DFT-r2SCAN gives B2 CoSi (magnetic moments reversed on every other (111) plane) (remark: doubtful: it includes the strain energy of another functional's geometry) an energy relative to the ferromagnetic start of 139.4 meV per Co atom. r2SCAN-L predicts that Pd2Co (space group No. 12) (ISPIN = 1) (remark: doubtful: it includes the strain energy of another functional's geometry) has an energy relative to the ferromagnetic start of 627.6 meV per Co atom. LDA (VWN) gives D019 Co3W (space group No. 194) (ISPIN = 1) (remark: doubtful: it includes the strain energy of another functional's geometry) an energy relative to the ferromagnetic start of -1.25 meV per Co atom. LDA (VWN) predicts that Pd4Co5 (space group I4/mmm) (no spin) (remark: doubtful: it includes the strain energy of another functional's geometry) has an energy relative to the ferromagnetic start of 266.6 meV per Co atom.